Simulation summary

- ClO3Sn2Y in No. 129: r2SCAN+rVV10 cell volume per atom 17.0 A^3/atom
- C2Hf3Sn2 in No. 164: r2SCAN crystal density 10.95 g cm⁻³, cohesion energy 6.59 eV/atom, D(EF) 0.20 per eV per atom
- Cr9MgTe10 in No. 164: r2SCAN shear elastic modulus 20 GPa, Young's modulus 54 GPa
- B3BaNaO9Tl2 in No. 146: DD-RSH-CAM with spin-orbit coupling computed DD-RSH-CAM Eg(min. direct) − Eg(fundamental) 0.11 eV
- purple plague (AuAl2) in Fm-3m, (111) surface: RPBE Cl adsorption energy (RPBE) -1.49 eV
- Al2Li2N4OSr3 in No. 14: DD-r2SCANH with spin-orbit coupling computed VBM–CBM gap 4.16 eV
- defect chalcopyrite CdAl2Te4 in I-4: G0W0 from r2SCAN smallest direct energy gap from single-shot GW with r²SCAN orbitals and eigenvalues 3.01 eV, Eg,dir − Eg (G0W0 on r2SCAN) 0.00 eV
- Y3Hf2Ge3 in P63/mcm: r2SCAN bulk elastic modulus 97 GPa